Computed values

We ran PBEsol ΔSCF on HSE06 geometries on a C atom (bonded to 1 H at 1.09 Å and 3 Si at 1.85 to 1.88 Å; bonded to the added H; 2.2 Å into the 4H-SiC from the interface) at a Si vacancy with added 2 H (charge -1; spin moment 1 μB; 2.1 Å into the 4H-SiC from the interface) in a stack of SiO$_2$/4H-SiC(11-20) (remark: atoms' shifts narrowly missed their lab check; one small model of the interface; the mean of any spin-split line) and found that its defect-induced shift in the C 1s binding energy of the same atom is -0.64 eV. When a C atom (bonded to 3 H and N; one of 4 alike) of intact adsorbed SiH2(NMe2)2 on uncovered (110) face of molybdenum (θ = 0.89 nm⁻²) is calculated with PBEsol ΔSCF on r2SCAN+rVV10 geometries (remark: not checked against measurements), the core-level C 1s binding-energy shift (relative to C bonded to 3 H and N in gaseous SiH2(NMe2)2, after adding the adsorbate-free surface's work function) is -0.77 eV. When the complex formed by zirconium at the aluminum position and carbon at the nitrogen position (ZrAl–CN) in wurtzite AlN (charge 0, atom: C with 3 Al at 1.92 Å and 1 Zr at 2.04 Å, part of the defect) is calculated with r2SCAN ΔSCF (remark: such values missed their lab check), the C 1s core-level binding energy shift relative to substitutional C on the N site in charge state -1 is 0.99 eV, the C 1s initial-state CLS vs. C_N (q = -1) is 1.16 eV and the C 1s XPS shift due to final-state effects (referenced to carbon substituting for nitrogen in the -1 charge state) is -0.17 eV. When a C atom (in C8H17N2Ni; bonded to H, N and 2 C; C-N 1.46 Å, C-C 1.52 to 1.53 Å) of the adsorbed product of the step O-H* + Ni(iPr-amd)2 → O-Ni(iPr-amd)* + HiPr-amd (iPr-amd = N,N'-diisopropylacetamidinato) on α-cristobalite SiO2(101) with 4.9 single silanols per nm² (coverage 0.61 per nm²) is calculated with r2SCAN ΔSCF on r2SCAN+rVV10 geometries (remark: not checked against measurements; the product may have lower forms), the C 1s core-level shift with respect to C bound to 4 H atoms in gaseous CH$_4$ is 0.98 eV, the initial-state C 1s chemical shift referenced to C bonded to 4 H atoms in the free CH$_4$ molecule is 2.70 eV and the core-hole screening part of the C 1s CLS relative to C coordinated to 4 H in an isolated CH$_4$ molecule is -1.72 eV.